Calculated properties

formula	symmetry	system	functional	remark	result
Cs₄Mg₂SnSi	Amm2	-	SCAN	doubtful: it includes the strain energy of another functional's geometry	energy of formation -0.1 eV per atom
CdZn₄Se₅	R3m	-1.5% biaxial strain parallel to (0001)	DFT (r2SCAN)	-	volume 23 Å³ per atom
TaRh2	Cmmm	-	GAM	-	energy of formation -0.5 eV per atom
Sb₂B₃P₄As	R3m	-	DFT (PBEsol)	-	lowest optical phonon at the zone centre (negative if imaginary) -32.42 cm⁻¹
Ga₂S₂Te	Cc	uniaxial strain ε = -3% along [100]	hybrid DFT (HSE06)	-	lattice constant a 11.28 Å; lattice constant b 7.162 Å; lattice constant c 7.456 Å; density 4.251 g/cm³; mean transverse strain 0.559 %
IBr	P2₁/c	under 3 GPa pressure	HSE06+D3(BJ)	-	theoretical smallest direct gap 2.548 eV
NiPt5Cu4Ga2	C2/m	-	HSEsol	-	theoretical band gap 0.0 eV
SrAgSi3	I4mm	-	MACE-MPA-0 (machine-learned potential)	-	shear modulus (Hill average) 23.00 GPa; Young's modulus (Hill average) 61.85 GPa; elastic constant C11 84.67 GPa; elastic constant C12 50.58 GPa; elastic constant C13 55.90 GPa; elastic constant C33 111.7 GPa
Ga₆N₂P₃As	P3m1	-	DFT (r2SCAN)	without LO-TO splitting	top optical phonon 625 cm⁻¹
AuCu₂SbS₄	I4̄2m	-	HSEsol	doubtful	theoretical smallest direct gap 0.471 eV
Ti₂Ta₅Hf	I4/mmm	-	PBEsol+DMFT	-	largest lasting moment of a d shell in the paramagnet 0.258 μB; largest instantaneous moment of a d shell 1.625 μB; mass enhancement of the quasiparticles 1.076
SrPdP	P6₃/mmc	-	PET-OMAD-S (machine-learned potential)	-	elastic constant C44 32.23 GPa; Poisson's ratio (Hill average) 0.308; longitudinal speed of sound in a polycrystal 4.595 km/s; transverse speed of sound in a polycrystal 2.421 km/s; elastic Debye temperature 290.0 K
InAg2Bi	Pmmn	-	DFT (r2SCAN)	without LO-TO splitting	top optical phonon 164 cm⁻¹
Nb₃C₂	P4/mbm	in the unit cell of Nb₃B₂	DFT (PBEsol)	-	density of states within about 0.2 eV of the Fermi level 0.487 states/eV per atom
HfIrSn	F4̄3m	-	PET-OMat-S (machine-learned potential)	-	lowest optical phonon at the zone centre (negative if imaginary) 121.1 cm⁻¹
GePtO₄	I4₁md	-	DFT (r2SCAN)	-	mean electron mass 0.46 electron masses
Hg₄SeTe₃	R3̄m	-	OFR2	doubtful: it includes the strain energy of another functional's geometry	energy of formation -0.1 eV per atom
Lu3O4Br	P4/mmm	-	hybrid DFT (HSE06)	-	theoretical band gap 2.4 eV
Zr₆Al₂GaN₃	C2/m	-	SevenNet-0 (machine-learned potential)	-	shear modulus (Hill average) 42.64 GPa; Young's modulus (Hill average) 116.0 GPa; highest zone-centre vibration of the computed cell 456.3 cm⁻¹; energy of mixing from Zr2GaN and Zr2AlN in the R-3m structure 2.208 meV/atom; Poisson's ratio (Hill average) 0.360; longitudinal speed of sound in a polycrystal 5.743 km/s
Li₂ScBS₄	I4̄	-	DFT (r2SCAN)	without LO-TO splitting	top optical phonon 583 cm⁻¹
Cs₂SrCdCl₆	Fm3̄m	-	DD-RSH-CAM	-	theoretical band gap 7.5 eV
CaScLi₂Ga₂	P3̄m1	+4.5% biaxial strain parallel to (0001), zero out-of-plane strain	hybrid DFT (HSE06)	without LO-TO splitting	top optical phonon 340 cm⁻¹
Ti₃Mo₄	R3̄m	-	DFT (PBEsol)	-	energy of formation -0.1 eV per atom
MgCd₃Se₃Te	P3m1	-	MACE-MPA-0 (machine-learned potential)	-	lowest optical phonon at the zone centre (negative if imaginary) 27.88 cm⁻¹
TaPt₂	Cmcm	sheared by +4.5% between the [001] and [100] axes	DFT (PBEsol)	-	lowest optical phonon at the zone centre (negative if imaginary) 61.06 cm⁻¹
Al₆WO₁₂	R3̄	under 4 GPa pressure	DFT (r2SCAN)	-	static permittivity 19
T′-La₂CuO₄	-	-1.5% biaxial strain parallel to (100)	HISS	-	lowest optical phonon at the zone centre (negative if imaginary) 133.2 cm⁻¹
Pd5Si	R32	-	hybrid DFT (HSE06)	-	theoretical band gap 0.0 eV
SrCa₃Pt₆Zn₂	R3m	-	DFT (PBEsol)	-	longitudinal speed of sound in a polycrystal 4.121 km/s; transverse speed of sound in a polycrystal 2.160 km/s; elastic Debye temperature 272.8 K
Li₃Zr₃Pd₂PtGa₃	Imm2	-	DFT (r2SCAN)	-	energy of formation -0.8 eV per atom
Zn2HfO4	C2/m	-	DFT (PBEsol)	-	volume 13 Å³ per atom
MgIn₃	Fmmm	-	HSE12s	-	theoretical band gap 0.0 eV